{"formula": "rhombohedral Hf₃P₂S₃", "sg": "R-3m", "xc": "r2SCAN+rVV10", "net magnetic moment [μB/atom]": 0.00}
{"formula": "Co3Rh5", "sg": "Amm2", "xc": "DFT-r2SCAN", "net magnetic moment [μB/atom]": 1.17}
{"formula": "tetragonal NiSiBO₄", "sg": "I-4", "xc": "r2SCAN+U", "net magnetic moment [μB/atom]": 0.14}
{"formula": "Co3Sn3As4", "sg": "Pc", "xc": "r2SCAN+rVV10", "net magnetic moment [μB/atom]": 0.00}